Calculations on MoO2Cl2 adsorbed on clean Ru(10-10) (0.92 nm² of surface per supercell) with transition-state theory on optB88-vdW//r2SCAN+rVV10 (remark: not checked against measurements; its electronic state is in doubt; r2SCAN+rVV10's magnetism here may be an artefact) yield an Arrhenius activation energy Ea,des for desorption of the intact molecule, T = 250 °C of 4.25 eV, a log10[k_des,mol (s⁻¹)] at 150 °C of -32.6, a log10[k_des,mol (s⁻¹)] at 250 °C of -22.9, a log10[k_des,mol (s⁻¹)] at 350 °C of -16.4 and a log10[k_des,mol (s⁻¹)] at 450 °C of -11.7. With transition-state theory on optB88-vdW//r2SCAN+rVV10, we obtain for bis(cyclopentadienyl)dimethylhafnium adsorbed on a full inhibitor layer of butanethiol (bound by BuSH → C4H9* + S* + ½ H2; 2.7 per nm²) on clean W(110) (1.48 nm² of surface per supercell) (remark: not checked against measurements; with estimated vibrations) an Arrhenius activation energy Ea,des for desorption of the intact molecule, T = 250 °C of 0.85 eV, a log10[k_des,mol (s⁻¹)] at 150 °C of 7.6, a log10[k_des,mol (s⁻¹)] at 250 °C of 9.6 and a log10[k_des,mol (s⁻¹)] at 350 °C of 10.9. Calculations on Mo(CO)6 adsorbed on a full inhibitor layer of HCOOH (bound by HCOOH + NH2* → CHO2* + NH3; 4.3 per nm²), less one molecule per cell, on non-crystalline Si3N4 with 4.3 surface NH2 and 4.3 surface NH per square nanometer (1.16 nm² of surface per supercell) with transition-state theory on r2SCAN+rVV10 (remark: not checked against measurements; one patch of a glass that a learned potential made; the slab has a lower form; with estimated vibrations) yield an Arrhenius activation energy Ea,des for desorption of the intact molecule, T = 250 °C of 0.55 eV, a log₁₀ of the Arrhenius prefactor for desorption of the intact molecule, in s⁻¹, at 250 °C of 16.4, a log10[k_des,mol (s⁻¹)] at 150 °C of 9.8, a log10[k_des,mol (s⁻¹)] at 250 °C of 11.1 and a log10[k_des,mol (s⁻¹)] at 350 °C of 11.9. With transition-state theory on rev-vdW-DF2//r2SCAN+rVV10, we obtain for MoO2Cl2 adsorbed on a full inhibitor layer of butylphosphonic acid (bound by BuPO3H2 + OH* → PC4H10O3* + H2O; 4.7 per nm²), less one molecule per cell, on amorphous Ta2O5 with 4.7 OH per nm² (1.27 nm² cell) (remark: not checked against measurements; one patch of a glass that a learned potential made; the reference layer relaxed to a lower form; the slab has a lower form; with estimated vibrations) an Arrhenius activation energy Ea,des for desorption of the intact molecule, T = 400 °C of 0.98 eV, a log10[k_des,mol (s⁻¹)] at 250 °C of 8.4, a log10[k_des,mol (s⁻¹)] at 400 °C of 10.5 and a log10[k_des,mol (s⁻¹)] at 550 °C of 11.9. With transition-state theory on ωB97M-V//r2SCAN+rVV10, we obtain for tetrakis(tert-butoxo)hafnium adsorbed on amorphous Al2O3 with 7.2 OH per nm² (2.22 nm² cell) (remark: not checked against measurements; includes a surface proton's move; one patch of a glass that a learned potential made; the slab has a lower form) an Arrhenius activation energy Ea,des for desorption of the intact molecule, T = 250 °C of 2.29 eV, a log10[k_des,mol (s⁻¹)] at 150 °C of -2.3, a log10[k_des,mol (s⁻¹)] at 250 °C of 2.9, a log10[k_des,mol (s⁻¹)] at 350 °C of 6.4 and a log10[k_des,mol (s⁻¹)] at 450 °C of 8.9. With transition-state theory on optB88-vdW//r2SCAN+rVV10, we obtain for MoO2Cl2 adsorbed on a full inhibitor layer of acetylacetone (enol) (bound by Hacac → C5H7O2* + ½ H2; 3.4 per nm²), less one molecule per cell, on bare TiN(100) (1.78 nm² cell) (remark: not checked against measurements; it binds more strongly between the inhibitors; the adsorbed precursor is ionized, so this holds only at about one per cell; with estimated vibrations) an Arrhenius activation energy Ea,des for desorption of the intact molecule, T = 400 °C of 0.92 eV, a log10[k_des,mol (s⁻¹)] at 250 °C of 7.5, a log10[k_des,mol (s⁻¹)] at 400 °C of 9.5 and a log10[k_des,mol (s⁻¹)] at 550 °C of 10.7. With transition-state theory on optB88-vdW//r2SCAN+rVV10, we obtain for (cyclopentadienyl)tris(dimethylamido)hafnium adsorbed on a full inhibitor layer of methanethiol (bound by MeSH → CH3S* + ½ H2; 6.1 per nm²), less one molecule per cell, on clean Cu(111) (1.48 nm² of surface per supercell) (remark: not checked against measurements; with estimated vibrations) an Arrhenius activation energy Ea,des for desorption of the intact molecule, T = 250 °C of 0.96 eV, a log10[k_des,mol (s⁻¹)] at 150 °C of 7.7, a log10[k_des,mol (s⁻¹)] at 250 °C of 9.9 and a log10[k_des,mol (s⁻¹)] at 350 °C of 11.4. With transition-state theory on HSE06-D3(BJ)//r2SCAN+rVV10, we obtain for H2O adsorbed on a full inhibitor layer of acetylacetone (enol) (bound by Hacac + OH* → C5H7O2* + H2O; 2.8 per nm²) on Cu2O(100) with 5.6 bridging OH/nm² (model of native copper oxide) (1.43 nm² of surface per supercell) (remark: r2SCAN+rVV10 missed its lab check on layers' densities and losses) an Arrhenius activation energy Ea,des for desorption of the intact molecule, T = 250 °C of 0.36 eV, a log10[k_des,mol (s⁻¹)] at 150 °C of 12.0 and a log10[k_des,mol (s⁻¹)] at 250 °C of 12.9. Calculations on (cyclopentadienyl)tris(dimethylamido)hafnium adsorbed on a full inhibitor layer of benzenethiol (bound by PhSH + OH* → C6H5S* + H2O; 4.2 per nm²), less one molecule per cell, on a-HfO2 with a surface OH coverage of 6.7 per nm² (1.19 nm² of surface per supercell) with transition-state theory on r2SCAN+rVV10 (remark: not checked against measurements; one patch of a glass that a learned potential made; with estimated vibrations) yield an Arrhenius activation energy Ea,des for desorption of the intact molecule, T = 250 °C of 0.79 eV, a log₁₀ of the Arrhenius prefactor for desorption of the intact molecule, in s⁻¹, at 250 °C of 19.1, a log10[k_des,mol (s⁻¹)] at 150 °C of 9.7, a log10[k_des,mol (s⁻¹)] at 250 °C of 11.5 and a log10[k_des,mol (s⁻¹)] at 350 °C of 12.7. With transition-state theory on HSE06-D3(BJ)//r2SCAN+rVV10, we obtain for H2O adsorbed on a full inhibitor layer of butylphosphonic acid (bound by BuPO3H2 + OH* → PC4H10O3* + H2O; 4.5 per nm²) on hydroxylated monoclinic ZrO2(-111), with 4.5 bridging OH per nm² (1.33 nm² cell) (remark: r2SCAN+rVV10 missed its lab check on layers' densities and losses; the reference surface relaxed to a lower form) an Arrhenius activation energy Ea,des for desorption of the intact molecule, T = 250 °C of 0.24 eV, a log10[k_des,mol (s⁻¹)] at 150 °C of 12.0, a log10[k_des,mol (s⁻¹)] at 250 °C of 12.6 and a log10[k_des,mol (s⁻¹)] at 350 °C of 12.9. With transition-state theory on optB88-vdW//r2SCAN+rVV10, we obtain for tetrakis(dimethylamido)hafnium adsorbed on a full inhibitor layer of aniline (bound by aniline + OH* → C6H6N* + H2O; 2.7 per nm²) on a-TiO2 with a surface OH coverage of 4.1 per nm² (1.46 nm² of surface per supercell) (remark: not checked against measurements; one patch of a glass that a learned potential made; with estimated vibrations) an Arrhenius activation energy Ea,des for desorption of the intact molecule, T = 250 °C of 2.40 eV, a log10[k_des,mol (s⁻¹)] at 150 °C of -5.0, a log10[k_des,mol (s⁻¹)] at 250 °C of 0.5 and a log10[k_des,mol (s⁻¹)] at 350 °C of 4.2. With transition-state theory on rev-vdW-DF2//r2SCAN+rVV10, we obtain for MoCl5 adsorbed on a full inhibitor layer of butyl(dimethylamino)dimethylsilane (bound by SiMe2(nBu)(NMe2) → SiC8H20N* + ½ H2; 2.0 per nm²), less one molecule per cell, on clean Mo(110) (1.54 nm² of surface per supercell) (remark: not checked against measurements; with estimated vibrations) an Arrhenius activation energy Ea,des for desorption of the intact molecule, T = 400 °C of 6.11 eV, a log10[k_des,mol (s⁻¹)] at 250 °C of -40.8, a log10[k_des,mol (s⁻¹)] at 400 °C of -27.7 and a log10[k_des,mol (s⁻¹)] at 550 °C of -19.4. Calculations on tricarbonyl(trimethylenemethane)ruthenium adsorbed on a full inhibitor layer of butyl(dimethylamino)dimethylsilane (bound by SiMe2(nBu)(NMe2) + H* → SiC6H15* + C2H7N; 0.7 per nm²) on methylated a-SiO2 slab modeling SiOCH, bearing 2.8 Si-CH3 groups and 1.4 OH groups per nm² (1.45 nm² of surface per supercell) with transition-state theory on ωB97M-V//r2SCAN+rVV10 (remark: not checked against measurements; one patch of a glass that a learned potential made; the slab may have a lower form; with estimated vibrations) yield an Arrhenius activation energy Ea,des for desorption of the intact molecule, T = 250 °C of 0.58 eV, a log10[k_des,mol (s⁻¹)] at 150 °C of 10.6, a log10[k_des,mol (s⁻¹)] at 250 °C of 11.9 and a log10[k_des,mol (s⁻¹)] at 350 °C of 12.8. Calculations on bis(cyclopentadienyl)ruthenium adsorbed on bare NiAl(110) surface (0.92 nm² of surface per supercell) with transition-state theory on r2SCAN+rVV10 (remark: not checked against measurements) yield an Arrhenius activation energy Ea,des for desorption of the intact molecule, T = 250 °C of 0.55 eV, a log₁₀ of the Arrhenius prefactor for desorption of the intact molecule, in s⁻¹, at 250 °C of 16.0, a log10[k_des,mol (s⁻¹)] at 150 °C of 9.4, a log10[k_des,mol (s⁻¹)] at 250 °C of 10.7, a log10[k_des,mol (s⁻¹)] at 350 °C of 11.5 and a log10[k_des,mol (s⁻¹)] at 450 °C of 12.1. Calculations on dicarbonyl(cyclopentadienyl)(ethyl)ruthenium adsorbed on a-WO3 with 4.1 OH/nm² (W native oxide model) (1.46 nm² of surface per supercell) with transition-state theory on optB88-vdW//r2SCAN+rVV10 (remark: not checked against measurements; one patch of a glass that a learned potential made) yield an Arrhenius activation energy Ea,des for desorption of the intact molecule, T = 250 °C of 0.81 eV, a log10[k_des,mol (s⁻¹)] at 150 °C of 8.4, a log10[k_des,mol (s⁻¹)] at 250 °C of 10.3, a log10[k_des,mol (s⁻¹)] at 350 °C of 11.5 and a log10[k_des,mol (s⁻¹)] at 450 °C of 12.4. With transition-state theory on r2SCAN+rVV10, we obtain for tricarbonyl(trimethylenemethane)ruthenium adsorbed on a full inhibitor layer of butanal (bound by butanal → C4H7O* + H*; 3.8 per nm²), less one molecule per cell, on clean TiSi2(001) with the C54 structure (1.57 nm² of surface per supercell) (remark: not checked against measurements; the inhibitors move aside, over an unknown barrier; the slab has a lower form; with estimated vibrations) an Arrhenius activation energy Ea,des for desorption of the intact molecule, T = 250 °C of 0.68 eV, a log₁₀ of the Arrhenius prefactor for desorption of the intact molecule, in s⁻¹, at 250 °C of 17.6, a log10[k_des,mol (s⁻¹)] at 150 °C of 9.5, a log10[k_des,mol (s⁻¹)] at 250 °C of 11.0 and a log10[k_des,mol (s⁻¹)] at 350 °C of 12.1. Calculations on H2 adsorbed on Si(100)-(2×1), with one H on each dimer atom, carrying the product of Mo(CO)6 → Mo(CO)5* + CO (1.18 nm² of surface per supercell) with transition-state theory on HSE06-D3(BJ)//r2SCAN+rVV10 (remark: not checked against measurements) yield an Arrhenius activation energy Ea,des for desorption of the intact molecule, T = 250 °C of 0.00 eV, a log10[k_des,mol (s⁻¹)] at 150 °C of 12.0, a log10[k_des,mol (s⁻¹)] at 250 °C of 12.0, a log10[k_des,mol (s⁻¹)] at 350 °C of 12.0 and a log10[k_des,mol (s⁻¹)] at 450 °C of 12.0.